## Sb5Se8 [F-43m], (211) surface
r2SCAN+rVV10 results
surface energy: 0.23 J/m2

## InGaSe2 [P63mc], (11-20) surface
r2SCAN+rVV10 results
surface energy: 0.75 J/m2

## Ba2MoO5 [P4mm], (100) surface
r²SCAN results
surface energy: 0.55 J/m2

## MgCo2S4 [Fd-3m], (100) surface, no spin
r²SCAN results
surface energy: 0.88 J/m2